Calculated properties

Crystal, System, Functional, Remark, Result
reaction Si2Cl6* → 2 SiCl3* on Ni-terminated δ-Ni2Si(100) (axes b < a < c) precovered with 13.4 Si per nm², 1.05 nm² cell, harmonic transition-state theory on RPBE//rev-vdW-DF2, "a lower path, on which other bonds change too, may exist; only an estimate, as no saddle converged; the reactant is unbound in this method, so this means little", log10(kf/s⁻¹) at 200 °C -3.0; log10(kf/s⁻¹) at 300 °C -0.3; log10(kf/s⁻¹) at 400 °C 1.6
Mo at the Ir/TiN coincidence phase boundary with (111) planes facing each other and N-terminated TiN, "one solute atom per 1.02 nm², matched at 16:13 surface cells, rotated by 13.9°, TiN strained by 0.8% and 0.8%", RPBE, "the same calculation in r2SCAN missed its lab check; an idealized interface, with no sites tried inside the TiN", "Rice-Wang change in work of separation per solute atom, solute on the TiN fracture surface (negative if embrittling) 1.17 eV"
the gas-phase protolysis B(CH3)2(OCH3) + CH3OH → B(CH3)(OCH3)2 + CH4, -, CCSD(T)//ωB97X-D3(BJ), the same calculation in ωB97M-V missed its lab check on activation energies, activation enthalpy ΔH‡ at 298 K for the singlet pathway from isolated reactants 118.9 kJ mol⁻¹
antiparallel bilayer of CdI2-type ZnBr2 on ZrS2 with its upper layer shifted 1/6 of the cell's long diagonal from AbC CbA stacking, "sites lettered from the bottom, anions in capitals, strained to a common lattice, AbC AcB is at 1/3", r2SCAN+rVV10, not checked against measurements, energy referenced to the AbC AcB stacking order 38.87 meV per unit cell; interlayer distance between facing atomic planes 3.473 Å; electrostatic potential of the top vacuum region relative to the bottom one 99.5 mV